crystal	symmetry	case	functional	remark	result
NH3(ad) on a Rh(211) slab preloaded with 1.7 C5H4Et groups per nm²	-	slab cell with a surface area of 1.78 nm²	r²SCAN+rVV10//rev-vdW-DF2	the same calculation in rev-vdW-DF2 missed its lab check on clean surfaces; the slab's lower magnetic state isn't used; the clean surface's cell may differ in width	coverage-induced change in adsorption energy from the clean surface (positive if weaker) 0.23 eV
monoclinic Ga1 In1 O4 Zn1	P2/m	(F_i + Li_Zn) complex, Ga and Zn ordered in rows, charge -1, spin 1/2, about C1 symmetry, nucleus: In with 6 O at 2.14 to 2.23 Å, 5.04 Å from the atom with the most spin	hybrid DFT (HSE06)	the sign means little, as η is near 1	¹¹⁵In nuclear quadrupole coupling constant -155 MHz; electric field gradient asymmetry parameter 0.98
product complex of the gas-phase ligand exchange Ti(N(CH3)2)2Cl2 + Zn(C2H5)2 → Ti(N(CH3)2)2(C2H5)Cl + Zn(C2H5)Cl	-	singlet state	ωB97X-D3(BJ)	-	entropy relative to the separated reactants at 298 K and 1 bar -216.8 J/(mol K); Ti–C distance for the extra bond between the two reactants 2.74 angstrom; Ti-C MBO (additional reactant–reactant bond) 0.13; N–Zn bond length for the shorter additional bond between the two reactants 2.15 angstrom; MBO(N–Zn) for the shorter additional inter-reactant bond 0.33; N–Zn bond length for the longer additional bond between the two reactants 2.26 angstrom
cubic In1 P1	F-43m	substitutional Ni on the In site at the P-core 90° Shockley partial, Burgers vector 1/6⟨112⟩, line along ⟨110⟩, glide plane (111), core structure: glide set, with the double-period reconstruction, one defect per 16.7 Å of line	DFT (r2SCAN)	-	shortest interatomic distance from Ni in the bulk crystal (charge state -1) 2.32 angstrom; Lowdin charge of Ni, bulk defect in charge state -1 0.86 e; Hirshfeld moment on the Ni atom in the bulk crystal (q = -1) 1.29 μB
reaction Ir(EtCp)(CO)2* → Ir(EtCp)(CO)* + CO* on Ir(111) precovered with 7.4 O per nm²	-	slab cell with a surface area of 1.61 nm²	harmonic transition-state theory on RPBE//rev-vdW-DF2	the saddle has no imaginary mode on a rigid slab; may be too fast, as any rise to the separated fragments isn't counted; the reactant is unbound in this method, so this means little	log10 k_fwd (s⁻¹) at 200 °C 8.2; log10 k_fwd (s⁻¹) at 300 °C 9.0; log10 k_fwd (s⁻¹) at 400 °C 9.6
bare Si0.5Ge0.5(100) slab with surface dimers buckled in a p(2 × 2) pattern	-	surface Si atom (bonded to Si and 2 Ge, and to F of the adsorbate; 0.4 Å below the adsorbate-free surface's top heavy atom) beside reacted SF6 (split into F3S (on Ge), F (on Ge) and 2 × F (on Si)), adsorption density 0.82 nm⁻²	r²SCAN on r²SCAN+rVV10 geometries	one random arrangement of the alloy; other products may be lower	net Bader charge of the silicon atom in the ground state 1.02 e; net Bader charge of the core-ionized silicon atom, core-hole charge included 0.22 e
Al substituting for Co at the coincidence interface of Si-terminated CoSi2(111) with Si-terminated 3C-SiC(111)	-	substitution at the most compressed Co site, coverage one solute per 1.10 nm², 9 and 13 surface cells matched, relative rotation 13.9°, SiC strained 1.5% and 1.5%	DFT (r2SCAN)	not checked against measurements; an idealized interface, with no sites tried inside the SiC	impurity segregation energy with respect to a substitutional lattice site in bulk CoSi2 (negative if bound) -0.03 eV
bare RuAl(110)	-	ordered monolayer of the phosphonic acid C2H7O3P (R-PO(OH)2 → RPO3H* + ½ H2, R = ethyl), 3.99 molecules per nm², 1 per cell	rev-vdW-DF2	this kind of calculation missed its lab check; r2SCAN+rVV10's magnetism here may be an artefact; such changes were mostly too negative	ΔΦ -1.18 eV